First-principles data

Formula; Symmetry; Theory; CIELAB lightness; Colour parameter a*; b* coordinate in CIELAB colour space; Chroma C*
monoclinic AuSn2GeTe4; #10; r²SCAN+rVV10; 86; 0.00; -2; 2
Zr4AuInC2; P-6m2; r2SCAN; 72; 3; 1; 4
La2Mg3Pt2Al; Cm; r2SCAN; 80; -2; 1; 2
orthorhombic Zr4AgIn; #65; r2SCAN; 79; 1; -2; 3
La4As3Se; I4/mmm; r²SCAN+rVV10; 62; 0.00; 1; 1
rhombohedral Ca2PdGa; #160; r²SCAN+rVV10; 81; 6; 7; 9
Ba8PdPt3; R-3m; r²SCAN+rVV10; 70; -12; 19; 22
orthorhombic SrCu2Zn; #59; r2SCAN; 87; 0.00; 9; 9
rhombohedral Ti2Ni3Sn2; #160; r2SCAN; 73; -2; -2; 3
orthorhombic La4IrSn3; #25; r2SCAN; 72; 2; -1; 2
Zr4RhPd; Cmmm; r2SCAN; 82; 0.00; 4; 4
rhombohedral Sr2Pd6SnAs; #166; r2SCAN; 76; 0.00; 1; 1
Ca2Ir2In3; C2/m; r2SCAN; 74; 4; 2; 4
tetragonal Au2ZrGa; #139; r2SCAN; 81; 0.00; 4; 4
monoclinic Mg2AgAl2; #12; r2SCAN; 91; 0.00; 0.00; 0.00
cubic Ba4AuSe3; #221; r²SCAN+rVV10; 50; 0.00; -9; 9
orthorhombic TaGa3; #44; r2SCAN; 78; 1; -3; 3
TiNb2V2B6; Cmmm; r2SCAN; 76; 1; 3; 3
cubic CaPtP; #198; r2SCAN; 71; 1; -1; 1
orthorhombic LaPt2Zn; #59; r2SCAN; 80; -1; 7; 7
Ca2YIn3; P4/mmm; r2SCAN; 83; -3; -1; 3
orthorhombic Sc5TiRu6; #71; r2SCAN; 72; -2; -3; 4
hexagonal Ti4RhC2Se; #187; r2SCAN; 75; -2; 4; 5
orthorhombic Ta2V3Mo3; #71; r2SCAN; 82; 0.00; 3; 3
Ca3RhZn3; C2/m; r2SCAN; 82; 0.00; 3; 3
Ca2Rh3ZnGe4; P-4m2; r2SCAN; 78; 4; 9; 10
rhombohedral Mo3N2; #167; r2SCAN; 80; -1; 3; 3
hexagonal ZrRhSn; #190; r2SCAN; 78; -3; 5; 6
Sr3Sn2N2; I4/mmm; r2SCAN; 63; 0.00; -8; 8
orthorhombic SrMg2Ag; #63; r2SCAN; 84; -2; -9; 10
orthorhombic YSc2Zn2; #63; r2SCAN; 76; 0.00; 3; 3
Hf2CuAl3; R-3m; r2SCAN; 76; -1; -1; 2